Crystal	Symmetry	Theory	Remark	E<sub>mix</sub> (ref. ZrSSe and TiSSe, both P63mc) [meV/atom]
Zr3TiS4Se4	Cm	r²SCAN+D3(BJ)	doubtful: the cell and its end members may not have kept one structure	17.20